Calculated properties

crystal, symmetry, case, method, result
Fe3CaO5, No. 63, "(1 3 0) facet, CaO-terminated, with 2 O beneath", r2SCAN+U, vertical relaxation of surface oxygen (negative towards the centre of the slab) 0.02 Å; vertical relaxation of surface calcium (negative towards the centre of the slab) -0.04 Å
MgLaGe, No. 129, "(1 0 0) facet, MgLaGe-terminated, with MgLaGe beneath", r2SCAN, vertical relaxation of surface lanthanum (negative towards the centre of the slab) -0.04 Å; vertical relaxation of surface magnesium (negative towards the centre of the slab) 0.21 Å; vertical relaxation of surface germanium (negative towards the centre of the slab) -0.14 Å
Pt2CaO4, No. 131, "(1 0 0) facet, terminated by half a layer of Ca, with PtO4 beneath", r2SCAN, vertical relaxation of surface calcium (negative towards the centre of the slab) -0.33 Å
Al2GeO5, Pnnm, "(121) surface, ending in Al (out of AlO) over 2 O (out of Al2Ge2O7), Al, O, Al2Ge2O5 (out of Al2Ge2O7), O (out of AlO) and O", r2SCAN, vertical relaxation of surface aluminum (negative towards the centre of the slab) -0.43 Å
Sr3Ba2Sb4, No. 14, "(0 1 0) facet, Ba-terminated, with Sr beneath", r2SCAN+rVV10, vertical relaxation of surface barium (negative towards the centre of the slab) -0.22 Å
Ba2Ge, No. 62, "(1 0 0) facet, Ba-terminated, with Ba beneath", r2SCAN, vertical relaxation of surface barium (negative towards the centre of the slab) -0.58 Å
Ba10Bi4O3, I4/mmm, "(101) surface, ending in half a plane of BaO over Ba, BaO and Ba", r2SCAN+rVV10, vertical relaxation of surface barium (negative towards the centre of the slab) 0.18 Å; vertical relaxation of surface oxygen (negative towards the centre of the slab) -0.14 Å
InSc2Se, No. 194, "(0001) facet, terminated by half a layer of Se, with Sc beneath", r2SCAN, vertical relaxation of surface selenium (negative towards the centre of the slab) -0.04 Å
C6H4CuN5, P-1, "(122) surface, ending in CuN over N", r2SCAN+rVV10, vertical relaxation of surface nitrogen (negative towards the centre of the slab) -0.13 Å; vertical relaxation of surface copper (negative towards the centre of the slab) -0.66 Å
eskolaite (Cr2O3), -, "(0001) facet, Cr-terminated, with 3 O beneath", r2SCAN+U, vertical relaxation of surface chromium (negative towards the centre of the slab) -0.49 Å
CdI2-type TiTe2, -, "(0001) facet, Te-terminated, with Ti beneath", r2SCAN+rVV10, vertical relaxation of surface tellurium (negative towards the centre of the slab) 0.04 Å
Gd2TiO5, Pnma, "(101) surface, ending in O over Ti", r2SCAN, vertical relaxation of surface oxygen (negative towards the centre of the slab) -0.42 Å
RbZn2HP2O8, No. 2, "(0 1 0) facet, O-terminated, with ZnO beneath", r2SCAN, vertical relaxation of surface oxygen (negative towards the centre of the slab) 0.04 Å
D022 TiAl3, I4/mmm, "(112) surface, ending in TiAl3 over TiAl3", r2SCAN, vertical relaxation of surface titanium (negative towards the centre of the slab) -0.08 Å
OsCa3LiO6, No. 167, "(10-11) facet, terminated by half a layer of LiCa, with O beneath", r2SCAN, vertical relaxation of surface lithium (negative towards the centre of the slab) -0.21 Å; vertical relaxation of surface calcium (negative towards the centre of the slab) -0.12 Å
MnLaN2, No. 59, "(0 0 1) facet, N-terminated, with La beneath", r2SCAN, vertical relaxation of surface nitrogen (negative towards the centre of the slab) -0.05 Å
A15 Cr, -, "(1 0 0) facet, terminated by half a layer of Cr, with 3 Cr beneath", r2SCAN, vertical relaxation of surface chromium (negative towards the centre of the slab) -0.17 Å
IrGd3, No. 62, "(0 0 1) facet, terminated by 2 Gd, with Gd beneath", r2SCAN, vertical relaxation of surface gadolinium (negative towards the centre of the slab) -0.12 Å
Sn3La5, No. 140, "(2 1 1) facet, La-terminated, with La and La beneath", r2SCAN, vertical relaxation of surface lanthanum (negative towards the centre of the slab) -0.44 Å
ThCu2Ba2S5, No. 12, "(1 0 -1) facet, terminated by half a layer of Cu, with S and S beneath", r2SCAN, vertical relaxation of surface copper (negative towards the centre of the slab) -0.34 Å
CuIr2Sc4, No. 166, "(01-12) facet, terminated by half a layer of Cu, with 2 Sc beneath", r2SCAN, vertical relaxation of surface copper (negative towards the centre of the slab) -0.40 Å
BaCuSi, P213, "(100) surface, ending in Cu over Ba", r2SCAN, vertical relaxation of surface copper (negative towards the centre of the slab) -0.42 Å
SrCu4As2, R-3m, "(0001) surface, ending in half a plane of Sr over As", r2SCAN, vertical relaxation of surface strontium (negative towards the centre of the slab) -0.25 Å
BaV3O8, P21/m, "(10-1) surface, ending in O over V, O, 2 O and VO2", r2SCAN+U, vertical relaxation of surface oxygen (negative towards the centre of the slab) 0.66 Å